DFT results

In4ZrSc5(110) surface (space group P4/mmm), 9.3 Å thick by HSE06 hybrid DFT -> electron work function 3.70 eV
chalcopyrite AlCuSe2, Ag dopant on an Al site, site fraction 1/8 by r²SCAN+D3(BJ)-ATM (remark: doubtful: it includes the strain energy of another functional's geometry) -> substitution energy E_sub 2.67 eV
FeCoNi3 (space group I4mm), (100) surface, 6.1 Å film by r2SCAN meta-GGA -> net magnetization 1.44 μB per atom
IrScBaO6 (space group P312) by SevenNet-l3i5 (machine-learned potential) -> elastic stiffness constant C44 27.14 GPa, Poisson's ratio (Hill) 0.329, aggregate compressional wave velocity VP 4.366 km s⁻¹, S-wave velocity of the polycrystalline material 2.207 km s⁻¹, Debye temperature from elastic wave velocities 291.1 K
Bi2Ba2Se5 (space group P-3m1), neutral antisite Bi on the Se sublattice (next to 6 Ba), pure-element reservoirs, 36-atom supercell by r2SCAN meta-GGA (remark: doubtful: it includes the strain energy of another functional's geometry) -> energy of formation 4.00 eV
VMn3Te8 (space group R-3m), sheet, 1 layer by HISS (remark: doubtful: this k-mesh is coarse for a metal) -> electron work function 5.33 eV
CuCoRu, (10-10)-oriented film, ca. 9 Å thick, outermost copper exchanged for nickel by HSE06 hybrid DFT -> near-Fermi-level density of states (DOS, window half-width ≈ 0.2 eV) 0.355 states/eV per atom, spin polarisation near the Fermi level -18.64 %, highest spin moment of any atom 2.308 Bohr magnetons
Ir4Fe (space group C2/m), Zn dopant on a Fe site, site fraction 1/6 by r2SCAN meta-GGA -> substitution energy E_sub 0.10 eV
SrSiV2O8 (space group P-3), neutral Cu interstitial defect, calculated in a cell of 36 atoms by r²SCAN+D3(BJ) -> net spin magnetic moment per cell 1 Bohr magnetons
ordered Cs0.5Rb0.5BrF (space group Cmcm) by DFT (PBEsol) -> electron effective mass m* 1.13 m_e
ZnSb2(001) surface (space group P2_1/c), 12.9 Å thick by HSE06 hybrid DFT -> CBM depth below vacuum 4.04 eV
AlB2As3(100) surface (space group I-4m2), 3.5 Å thick by HSE12s -> calculated energy band gap 1.35 eV
ReWS4 (space group Cm), atomically thin sheet, 1L by r²SCAN+D3(BJ) -> average nearest-neighbor distance ⟨dNN⟩ 2.387 Å, vertical distance between the top and bottom atoms 3.231 Å, a-axis length 3.154 Å, cell parameter along the b axis 5.523 Å
epsilon-Ni3N, Zn dopant on a Ni site, site fraction 1/18 by MACE-MPA-0 (machine-learned potential) -> substitution energy E_sub 0.14 eV
Zn6Ag3Au2(001) surface (space group C2/m), 10.0 Å thick by r²SCAN+SOC (remark: doubtful) -> near-Fermi-level density of states (DOS, window half-width ≈ 0.2 eV) 0.279 states/eV per atom
scrutinyite (PbO2) by HISS -> calculated widest gap in the density of states around EF 0.816 eV, calculated ε(lowest unoccupied) − ε(highest occupied) 0.816 eV; vs experimental value: PbO2 (β, P42/mnm): optical gap 1.7 eV